{"formula": "regular Si–O bond in the interfacial region of SiO₂ on Si(001)", "case": "0.5 Å into the Si from interface 1, total charge 0, reaction: Si-O + H2O → Si-OH + H-O", "xc": "r2SCAN", "remark": "one path at one site in one model; not checked against measurements", "ETS − EIS [eV]": 1.50, "ETS − EFS [eV]": 0.75, "reaction energy, ΔE [eV]": 0.75}
{"formula": "O interstitial at the Al-terminated θ-CuAl₂(001)–N-terminated WC-type TaN(0001) coincidence interphase boundary", "case": "one solute atom per 1.08 nm², with TaN strained 0.1% and -3.7% to fit a 3:15 surface-cell match at 15° rotation", "xc": "r2SCAN", "remark": "not checked against measurements; an idealized interface, with no sites tried inside the TaN; the fracture surfaces are metastable; the host has moments that may be an artifact; the conductor would break within itself first", "surface segregation energy of an interstitial solute from bulk CuAl₂ onto the CuAl₂ fracture surface (< 0 when bound) [eV]": -0.74}
{"formula": "Ga₂O₃ with an amorphous structure", "case": "O atom (bonded to 3 Ga; 3.86 Å from the defect) at interstitial H (charge +1; as a hydroxyl; nearest metals Ga at 2.4 Å, Ga at 2.7 Å, Ga at 3.1 Å, Ga at 3.3 Å and Ga at 3.3 Å)", "xc": "r2SCAN", "remark": "such values missed their lab check; a learned potential made the glass", "oxygen-17 quadrupolar coupling C_Q [MHz]": 5.89, "quadrupole asymmetry parameter η": 0.60}
{"formula": "amorphous HfO₂ surface at a coverage of 6.7 OH per nm²", "case": "C atom (in a molecule with no bond to the surface; bonded to H, N and C; one of 2 alike) of intact adsorbed pyrrole, coverage = 0.84/nm2", "xc": "PBEsol ΔSCF on r2SCAN+rVV10 geometries", "remark": "not checked against measurements; one small patch, and a learned potential made the glass", "core-level C 1s binding-energy shift (relative to C bonded to H, N and C in gaseous pyrrole) [eV]": -0.97}
{"formula": "CH₃CHCHC* dissociation to CH₂CHCHC* + H* over Si-terminated HfSi(210) (lattice constants b < c < a)", "xc": "RPBE//rev-vdW-DF2", "remark": "not checked against measurements", "reaction energy relative to isolated adsorbed species, without coadsorbate interactions [eV]": 0.55}
{"formula": "CH₃CH(CH₃)OH* → CH₃CH(CH₃)O* + H* on Ir(111) precovered with 1.9 hfac nm⁻²", "case": "1.61 nm² cell, hfac: hexafluoroacetylacetonate", "xc": "optB88-vdW//rev-vdW-DF2", "remark": "the same calculation in rev-vdW-DF2 missed its lab check on clean surfaces' barriers; any barrier to entering the layer is left out", "transition-state level on the energy profile, with the gas-phase reactant as zero [eV]": -0.27}
{"formula": "non-crystalline Ga-Zn oxide of metal composition Ga:Zn = 1:1", "case": "Ga atom (bonded to 4 O; 3.20 Å from the defect) at interstitial H (charge +1; as a hydroxyl; nearest metals Ga at 2.4 Å, Zn at 2.6 Å, Ga at 3.2 Å, Zn at 3.4 Å and Zn at 3.6 Å)", "xc": "r2SCAN", "remark": "such values missed their lab check; a learned potential made the glass; includes a lasting rearrangement of the glass; the sign means little, as η is near 1", "nuclear quadrupole coupling constant C_Q of ⁷¹Ga [MHz]": -9.2, "quadrupole asymmetry parameter η": 0.97}
{"formula": "Nd/Al co-doped BaTiO₃ perovskite (6 Nd replacing Ba and 6 Al replacing Ti per 8 f.u.)", "case": "one quasi-random cell, stress-free, space group Ama2", "xc": "HSE06 on r2SCAN+rVV10 geometries", "remark": "not checked against measurements; 4f levels left out", "calculated bandgap energy [eV]": 4.23}
{"formula": "non-crystalline In-Zn oxide of metal composition In:Zn = 1:2", "case": "O atom (bonded to 4 Zn; 2.62 Å from the defect) at interstitial H (charge -1; as a hydroxyl; nearest metals Zn at 2.4 Å, Zn at 2.5 Å, Zn at 2.5 Å, Zn at 2.5 Å and In at 3.1 Å)", "xc": "LAK on r2SCAN geometries", "remark": "such values missed their lab check; a learned potential made the glass; it may ionize in a larger cell; metals trap two of the electrons, and in HSE06 such forms are almost never as stable as charge +1; includes a lasting rearrangement of the glass", "oxygen-17 quadrupolar coupling C_Q [MHz]": -3.05}
{"formula": "C", "sg": "Fd-3m", "case": "interstitial Li at the 90° Shockley partial, Burgers vector 1/6⟨112⟩, line along ⟨110⟩, glide plane (111), core structure: glide set, with the double-period reconstruction, one defect per 10.1 Å of line", "xc": "r2SCAN", "nearest-neighbor distance of Li in bulk, q = +1 [angstrom]": 1.63, "Löwdin charge of Li in the bulk, charge state +1 [e]": 0.83}
{"formula": "a-Al₂O₃ on a-SiO₂", "case": "Al atom (bonded to 1 H at 1.63 Å and 3 O at 1.71 to 1.74 Å; bonded to the added H; 2.3 Å into the amorphous Al2O3 from the interface) at an O vacancy with added 2 H (charge 0; 2.2 Å into the amorphous Al2O3 from the interface) in a stack", "xc": "HSE06 ΔSCF", "remark": "atoms' shifts narrowly missed their lab check; one small model of the interface; the frozen core made Al's shifts 12% off in test molecules", "ΔEB(Al 2p) relative to the same atom in the defect-free system [eV]": 0.13}
{"formula": "cubic CaF₂", "case": "O on the F site, total magnetic moment 0 μB for q = +1 and 1 μB for q = 0", "xc": "r2SCAN", "remark": "one vibration describes it poorly; such values missed their lab check", "effective mode energy in charge state +1, one-dimensional +1/0 configuration coordinate [meV]": 65, "Huang–Rhys S of the final charge state 0 after a vertical transition at the geometry of charge state +1": 160, "effective mode energy in charge state 0, one-dimensional +1/0 configuration coordinate [meV]": 30, "emission bandwidth at 0 K for electron capture by a center of charge +1 [eV]": 1.26}
{"formula": "Mo(N(CH₃)₂)4* → Mo(N(CH₃)₂)3* + N(CH₃)₂* step on O-covered Mo(321) (13.2 O atoms per nm²)", "case": "1.67 nm² of surface per periodic cell", "xc": "optB88-vdW//rev-vdW-DF2", "remark": "the same calculation in rev-vdW-DF2 missed its lab check on clean surfaces' barriers; the layer has a lower arrangement that the search missed", "activation energy from the adsorbed reactant [eV]": 0.02, "transition-state level on the energy profile, with the gas-phase reactant as zero [eV]": -4.54}
{"formula": "Al/Ta co-substituted Pca2₁ HfO₂ (Al on 6.25% of cation sites, Ta on 6.25% of cation sites)", "case": "(001) film, biaxial strain ε = 0%, one Hf₂₈Al₂Ta₂O₆₄ quasirandom cell, lowest-lying unconstrained +P to −P path found, 32 f.u.", "xc": "PBEsol", "remark": "not checked against measurements", "ferroelectric switching energy barrier [meV per formula unit]": 43.9}
{"formula": "amorphous-phase HfAl₂O₅", "case": "reaction Hf-O + NH3 → Hf-NH2 + H-O of one molecule with one Hf-O bond, single site chosen for a low-energy product: bond length 1.96 Å, Hf under attack with 6 O neighbors, departing O with 2 Hf neighbors and a bond angle of 139°", "xc": "PBE0-D3(BJ) on r2SCAN+rVV10 geometries", "remark": "not checked against measurements; a learned potential made the glass; other bonds change too; the search is unsure in glasses with a metal", "ΔE(free molecule + empty glass → pre-reaction complex) [eV]": 0.77}
{"formula": "single Cl adatom on the Cu(110) surface", "xc": "PBEsol", "remark": "not checked against measurements", "E_ads (vs. isolated atom, negative = bound) [eV]": -3.758}
{"formula": "Cl/ZrN(100) with 14.3 Cl atoms nm⁻² adsorbed on the originally clean surface", "case": "simulation cell with a 0.84 nm² cross-section parallel to the surface", "xc": "r2SCAN+rVV10", "remark": "a rebuilt layer, which a real surface needn't reach; its electronic state is in doubt; the slab may be too thin; this coverage is unstable against its neighbours, or a lower structure was missed", "avg. Bader partial charge, added Cl on 1 Zr [e]": -0.54, "r(Cl-Zr), average bond length for added Cl atoms bonded to 1 Zr [angstrom]": 2.316}
{"formula": "low quartz (O₂Si)", "case": "Li–N defect pair (Liᵢ–N_O), total magnetic moment 1 μB for q = +1 and 0 μB for q = 0", "xc": "HISS", "remark": "such values missed their lab check", "reorganization energy in charge state +1, from the optimized geometry of charge state 0 [eV]": 1.42, "Huang–Rhys S of the final charge state +1 after a vertical transition at the geometry of charge state 0": 25, "effective mode energy in charge state +1, one-dimensional +1/0 configuration coordinate [meV]": 48, "reorganization energy in charge state 0, from the optimized geometry of charge state +1 [eV]": 1.47, "Huang–Rhys S of the final charge state 0 after a vertical transition at the geometry of charge state +1": 24, "effective mode energy in charge state 0, one-dimensional +1/0 configuration coordinate [meV]": 53}
{"formula": "amorphous In-Ga-Zn oxide (In:Ga:Zn = 3:1:1)", "case": "O atom (bonded to 3 In; 2.67 Å from the defect) at an O vacancy holding one H (charge -1; as H on metal; the missing O was bonded to 4 In; nearest metals In at 2.1 Å, In at 2.1 Å, In at 2.5 Å, In at 2.6 Å and In at 2.8 Å)", "xc": "HSE06 on r2SCAN geometries", "remark": "such values missed their lab check; a learned potential made the glass; it may ionize in a larger cell; metals trap two of the electrons, and in HSE06 such forms are almost never as stable as charge +1", "oxygen-17 quadrupolar coupling C_Q [MHz]": 4.84}
{"formula": "Al substituting for Ti at the Σ5 (310)[001] symmetric tilt grain boundary in rock-salt TiN", "case": "Γ = 1/0.57 atoms/nm²", "xc": "PBEsol", "remark": "not checked against measurements", "Rice-Wang change in work of separation per solute atom, solute at its most stable site on either fracture surface (negative if embrittling) [eV]": 0.03}
{"formula": "amorphous In-Ga-Zn oxide (In:Ga:Zn = 2:3:1)", "case": "O atom (neighbours Ga at 1.81 Å (which has 5 O), Ga at 1.83 Å (5 O), In at 2.09 Å (6 O)), defect-free, quenched sample 6, 1 eV broadening, energy scale calibrated to ZnO's measured peak", "xc": "r2SCAN with a full core hole", "remark": "such values missed their lab check; a learned potential made the glass", "X-ray absorption onset E_onset at the O K edge (0.25 Mb criterion) [eV]": 532.35, "centroid energy of the O K-edge absorption spectrum between 528 and 548 eV [eV]": 539.32, "photon energy of the 1st of 3 absorption maxima at the oxygen K edge [eV]": 534.1, "O K-edge XAS peak position (peak 2 of 3) [eV]": 539.2, "oxygen K-edge NEXAFS peak position (3rd peak out of 3) [eV]": 541.8}
{"formula": "Ba/Nb co-substituted Pca2₁ ZrO₂ (Ba on 3.12% of cation sites, Nb on 6.25% of cation sites)", "case": "σ = 0, Zr₂₉Nb₂BaO₆₄ SQS (one configuration), homogeneous P reversal through Pbcm, O anions traversing the metal planes", "xc": "PBEsol", "remark": "not checked against measurements", "ferroelectric switching energy barrier [meV per formula unit]": 114.8, "total energy change on polarization reversal with the dopant configuration frozen [meV per formula unit]": -0.7, "switched charge density along c divided by two (Ps) [μC/cm²]": 65.9}
{"formula": "InAlP2 (P-4m2) with Ge on 12.5% of the Al sites (1.4×10²¹ cm⁻³)", "case": "ordered alloy, periodic array of neutral dopants, at the undoped r2SCAN lattice, no spin-orbit coupling", "xc": "TASK on r2SCAN geometries", "remark": "not checked against measurements", "magnetic moment per dopant atom [μ_B]": 0.99, "Ge local moment [μ_B]": 0.22, "moment carried by the atoms neighbouring germanium [μ_B]": 0.31}
{"formula": "w-AlN", "case": "Zr–O defect pair (Zr_Al–O_N), lowest formation energy configuration for each q", "xc": "HSE06", "remark": "not checked against measurements", "formation energy change ΔE_form at the VBM for defect charge -1 and a -1.5% hydrostatic change in cell volume [meV]": 267, "formation energy change ΔE_form at the VBM for defect charge -1 and a +1.5% hydrostatic change in cell volume [meV]": -264, "change in defect formation energy at -2% biaxial strain in the (001) plane for charge state -1, with the Fermi level at the VBM [meV]": 689, "change in defect formation energy at +2% biaxial strain in the (001) plane for charge state -1, with the Fermi level at the VBM [meV]": -714, "change in defect formation energy at -1% strain under uniaxial stress along [100] for charge state -1, most favorable orientation, Fermi level at the VBM [meV]": 123, "change in defect formation energy at +1% strain under uniaxial stress along [100] for charge state -1, most favorable orientation, Fermi level at the VBM [meV]": -138}
{"formula": "aqueous oxidation of the Si-Si bond of SiH(NH2)2-SiH3 (a cluster model of silicon-rich nitride) by H2O2", "case": "stepwise oxidation mechanism, 3 additional explicit waters, etchant concentration 1 mol/L", "xc": "ωB97M-V/C-PCM//B3LYP-D4", "remark": "this method missed its lab check", "Gibbs free energy of the reactant complex relative to the separated reactants at 25 °C [kJ mol⁻¹]": 27.1, "ΔG(INT) vs. separated reactants (adduct, 25 °C) [kJ mol⁻¹]": -9.5, "ΔG(TS2) vs. separated reactants (Si–O formation, Si–Si and O–O scission, H transfer, 25 °C) [kJ mol⁻¹]": 25.2, "product-complex free energy at 25 °C, referenced to the free reactants [kJ mol⁻¹]": -558.7}
{"formula": "ligand-exchange intermediate for ZrF₄(g) + TiCl₄(g) → ZrClF₃(g) + TiCl₃F(g)", "case": "singlet state, old and new bonds both present", "xc": "ωB97X-D3(BJ)", "relative entropy at 298 K and 1 bar (vs. separated reactants) [J/(mol K)]": -156.4, "length of the additional Zr-Cl bond between the two reactants [angstrom]": 2.82, "Mayer bond order of the additional Zr–Cl bond between the two reactants": 0.26, "q_Hirshfeld (first reactant fragment) [e]": -0.18}
{"formula": "the product complex of the gas-phase ligand exchange MoO2F2 + BCl3 → MoO2ClF + BCl2F", "case": "singlet", "xc": "ωB97X-D3(BJ)", "relative entropy at 298 K and 1 bar (vs. separated reactants) [J/(mol K)]": -129.0, "q_Hirshfeld (first reactant fragment) [e]": 0.02}
{"formula": "carbon interstitial (C_i) in the vicinity of the SiO₂–4H-SiC(11̄00) interface", "case": "0.9 Å into the 4H-SiC from interface 1, bonded to 3 C at charge +2, bonded to 3 C + 1 Si at charge -2", "xc": "HSE06", "remark": "one site in one model; one charge is only metastable; includes a wider rearrangement of the stack; the defect moves or rebonds away from this site; this method missed its lab check", "vertical (-2 → -1) level relative to the valence band maximum of 4H-SiC [eV]": 2.78, "lattice relaxation energy following the vertical -2 → -1 transition [eV]": 0.65, "mass-weighted distortion ΔQ (-1/-2) [amu^½ Å]": 1.4}
{"formula": "bare Si₀.₅Ge₀.₅(100) slab with surface dimers buckled in a p(2 × 2) pattern", "case": "C atom (bonded to 3 H and C; one of 2 alike) of intact adsorbed ZnEt2, coverage = 0.82/nm2", "xc": "r2SCAN ΔSCF on r2SCAN+rVV10 geometries", "remark": "not checked against measurements; one random arrangement of the alloy; at best metastable, as a reacted form is lower", "ΔBE(C 1s) relative to the C bonded to 3 H and C in gaseous diethylzinc [eV]": -1.42, "initial-state part of the C 1s shift (relative to C bonded to 3 H and C in gaseous ZnEt2) [eV]": 0.30, "ΔEFS(C 1s) relative to C bonded to 3 H and C in gaseous ZnEt2 [eV]": -1.72}
{"formula": "wurtzite OZn", "sg": "P6₃mc", "case": "K on the Zn site, defects of charge -1 at 1×10²⁰ cm⁻³, no scattering by free electrons or holes, mean over crystal directions", "xc": "PBEsol (partly with r2SCAN force constants) + T-matrix and Boltzmann transport", "remark": "the same calculation in r2SCAN missed its lab check on dopants that give free carriers; the defect's scattering is probably a little low", "phonon thermal conductivity at 300 K with defect-induced force-constant changes but no mass difference [W/mK]": 27.9}
{"formula": "amorphous indium gallium zinc oxide with an atomic ratio of In:Ga:Zn = 1:3:6", "case": "Ga atom (bonded to 4 O; 2.59 Å from the defect) at interstitial H (charge -1; as a hydroxyl; nearest metals Zn at 2.4 Å, In at 2.6 Å, Ga at 2.6 Å, Ga at 2.6 Å and Zn at 2.7 Å)", "xc": "LAK on r2SCAN geometries", "remark": "such values missed their lab check; a learned potential made the glass; metals trap two of the electrons, and in HSE06 such forms are almost never as stable as charge +1", "nuclear quadrupole coupling constant C_Q of ⁷¹Ga [MHz]": -7.5}
{"formula": "HfO₂(1̄11) (monoclinic, fluorinated surface, 18.3 F/nm²)", "case": "reaction Hf(acac)2* + F* + Sn(acac)2(g) → Hf(acac)3* + SnF(acac)(g) at a top Hf atom (originally bonded to 6 F; already out on the surface, 6.3 Å from its lattice site), reconstructed surface, 1.31 nm² cell", "xc": "rev-vdW-DF2//r2SCAN+rVV10", "remark": "not checked against measurements; crowded by its periodic images; the surface has many rebuilt forms, and lower ones may exist; the surface is metastable, as it has a lower form", "reaction energy of ligand uptake [eV]": -0.24}